First-principles data

As1 Ga1 In1 P1 (Pmc21) was studied in r²SCAN, where its formation energy per atom equals -0.41 eV per atom.